Calculated properties

When one H2 molecule in amorphous Ta3N5 (at one cell's bottleneck, in a ring of 4 Ta and 4 N atoms, centred 1.98 Å from the nearest atom of the undisturbed glass, closest contact H to N 1.89 Å) is calculated with r2SCAN+rVV10 (remark: a learned potential made the glass; for the intact gas, which may also react with the glass), the hopping distance for the barrier crossing is 2.3 Å, the maximum displacement of any glass atom between the initial and final states of the hop is 0.5 Å, the energy barrier for that single jump from its higher-energy side at coarser settings is 0.51 eV and the ΔE‡ for that one hop from the deeper to the shallower site (coarser settings) is 0.91 eV. When dicobalt hexacarbonyl tert-butylacetylene adsorbed on clean Al(111) (molecular adsorption, coverage 0.91 nm⁻²) is calculated with r2SCAN+rVV10 (remark: at best metastable, as a reacted form is lower in r2SCAN+rVV10), the change in work function on adsorption (ΔΦ) is 0.15 eV. When the aqueous acid–base equilibrium [Sn(C3H2O4)(OH)2(H2O)2] ⇌ H⁺ + [Sn(C3H2O4)(OH)3(H2O)]⁻ (ligand, in any protonation state: malonate) is calculated with DLPNO-CCSD(T)/CBS//B3LYP-D4 plus ωB97M-V/SMD solvation with no outer waters and a literature proton hydration energy (remark: the same calculation in ωB97M-V/SMD missed its lab check; the method's mean absolute error on like measurements is 4.4 log units), the acidity constant pK_a at 25 °C is 0.7. When Hf on Al's site next to interstitial H in alpha-Al2O3 in R-3c (charge +1, spin 1/2, about C1 symmetry, nucleus: O with 3 Al at 1.85 to 2.00 Å and 1 Hf at 1.99 Å, 2.33 Å from the atom with the most spin) is calculated with HSE06 (remark: this charge is never the stable one), the Fermi contact hyperfine coupling a_iso of ¹⁷O is -3.44 MHz, the anisotropic ¹⁷O hyperfine coupling constant b (A∥ = a + 2b) is -4.13 MHz, the electric quadrupole interaction constant eQV_zz/h of O-17 is 2.40 MHz, the EFG asymmetry parameter η is 0.84, the Voronoi spin population of the atom is 0.022 electrons and the spin-up minus spin-down s occupation in the atom's PAW sphere is 0.001 electrons. When the reaction O-AlEt2* + O3 → O-AlEt(CH2CH2-OOOH)* (oxidant's insertion; following O-H* + AlEt3 → O-AlEt2* + C2H6; the grafted Al is bonded to one O and one OH of the surface) on α-cristobalite SiO2(101) surface with a single-silanol density of 4.9 nm⁻² (cell cross-section 1.63 nm² parallel to the surface) is calculated with r2SCAN+rVV10 (remark: not checked against measurements), the reaction energy from separated reactants to product is -2.15 eV and the energy of the product at the best site found, relative to the separated reactants is -2.63 eV. When a C atom (bonded to 2 C, and to 3 Cu of the surface; one of 2 alike) of intact adsorbed 3-hexyne on pristine copper (111) substrate (surface coverage 0.67 nm⁻²) is calculated with RPBE ΔSCF on r2SCAN+rVV10 geometries (remark: not checked against measurements), the core-level C 1s binding-energy shift (relative to C bonded to 2 C in gaseous hexyne, after adding the adsorbate-free surface's work function) is -1.36 eV. When the reaction Si-H + H2S → Si-SH + H2 of one molecule with one Si-H bond in non-crystalline SiC hydrogenated to 42 at.% H (cell formula Si40C44H60) (at one 1.49 Å Si–H bond selected for a low transition-state energy, attacked Si coordinated by 1 H and 3 C, leaving H by 1 Si) is calculated with rev-vdW-DF2 on r2SCAN+rVV10 geometries (remark: the same calculation in r2SCAN+rVV10 missed its lab check on reaction energies; the glass is a bond-switching model), the reaction energy E_rxn (w.r.t. the isolated molecule and bare glass, by-product outgassed, negative if downhill) is -0.40 eV. When the etch step *GaF + HF(g) → *GaF-F + H (on 1 As) (HF splitting its H-F bond; once the site has reacted with 1 HF) on uncovered GaAs (110) crystal face (computational cell spanning 1.35 nm² in the surface plane) is calculated with r2SCAN+rVV10 (remark: not checked against measurements; a higher saddle may lie on the way; the saddle covers only a later part of the step), the energy barrier from the adsorbed reactants to the transition state is 0.83 eV and the transition-state energy relative to the separated reactants is -0.14 eV. We ran r2SCAN on F at the Σ9 symmetric tilt GB in bcc W with boundary plane (114) and tilt axis [1-10] (interstitial solute, areal density 4.69 nm⁻²) (remark: the solute changed the boundary's structure) and found that its shortest fluorine-tungsten distance is 2.08 Å, its Bader charge on the fluorine solute is -0.81 e and its solute-induced expansion normal to the boundary (relative to the clean boundary) is 0.45 Å. We ran ωB97M-V without VV10//ωB97X-D3(BJ) on gaseous BCl2(NC4H8) (name: dichloro(pyrrolidino)borane) (remark: not checked against measurements) and found that its isotropic static electronic polarizability is 14.3 Å3. When an ordered monolayer of the carboxylic acid C19H38O2 (R-COOH → RCOO* + ½ H2, R = octadecyl) on clean Ta-terminated θ-TaN(0001) (surface density 4.48 molecules per nm², 1 in each cell) is calculated with BEEF-vdW on rev-vdW-DF2 geometries (remark: not checked against measurements), the work function Φ of the uncoated substrate is 5.26 eV. We ran HSE06 on molybdenum in an interstitial position (Mo_{i}) in tetragonal MgZnSe2 in P-4m2, #115 (atomically ordered alloy) (remark: a lower state may be missing; less sure for a partly filled d or f shell; the host's gap may be too narrow; this method missed its lab check) and found that its (+2/+3) thermodynamic transition level above the valence band edge is 0.81 eV, its (+2/+3) thermodynamic transition level below the conduction band edge is 2.14 eV, its (+1/+2) thermodynamic transition level above the valence band edge is 1.61 eV, its (+1/+2) thermodynamic transition level below the conduction band edge is 1.34 eV, its (0/+1) thermodynamic transition level above the valence band edge is 2.57 eV and its (0/+1) thermodynamic transition level below the conduction band edge is 0.38 eV. When the reactant-complex minimum on the gas-phase potential energy surface for the protolysis Ti(CH3)Cl3 + CH3CH(CH3)OH → Ti(CH3CH(CH3)O)Cl3 + CH4 (singlet state) is calculated with ωB97X-D3(BJ), the length of the Ti–C bond that is cleaved in the reaction is 2.04 Å, the Mayer bond order for the titanium–carbon bond that undergoes cleavage in the reaction is 1.18, the length of the H–O bond that is cleaved in the reaction is 0.97 Å, the Mayer bond order for the hydrogen–oxygen bond that undergoes cleavage in the reaction is 0.93, the Ti–O separation for the bond created by the reaction is 2.18 Å and the Ti-O MBO (bond formed on reaction) is 0.30. We ran DD-r2SCAN + one-dimensional multiphonon theory with HSE06 coupling on an iron atom occupying a titanium lattice site (FeTi) in rutile TiO2 in P42/mnm, #136 (spin-polarized, total moment 4 μB at charge state 0 and 5 μB at charge state -1) (remark: depends on the cell's size; the host also self-traps holes; from an extrapolated curve; other routes probably dominate; such values missed their lab check badly, and real capture can be far faster) and found that its hole-capture cross section of the -1 charge state at 300 K, direct multiphonon process is 1.9e-17 cm². When a tetragonal P4mm PbZr0.5Ti0.5O3(001) slab between two TiN(001) contacts held at the same potential (16 cation planes thick, ending in (Zr,Ti)O2 below and PbO above, ordered alloy, rock-salt TiN strained to fit the film, abrupt single-domain model, at the top electrode) is calculated with r2SCAN+rVV10 (remark: this method missed its lab check; the electrode is strained by up to 5.5%; sensitive to spin; carriers spilled into the film in r2SCAN+rVV10, so barriers and fields reflect a pinned band edge, not the interface; electrons in the film probably pin an interface's barrier; includes any change in the interface's bonding), the n-type SBH difference between polarization states (away from minus toward the electrode) is -0.37 eV. We ran LDA on anatase TiO2 with 1 Ti replaced by C in a supercell of 16 formula units (stress-free, space group P1, the ideal anatase cell's axes a ≤ b, single domain at 0 K and fixed strain) (remark: the same calculation in r2SCAN+rVV10 missed its lab check; the cell is polar, so this may be a frozen ferroelectric's response) and found that its mean zero-frequency dielectric permittivity ε(0) is 37.9, its zero-frequency relative permittivity along a is 43.8, its b-axis static dielectric constant is 45.8 and its c-axis static κ is 24.2.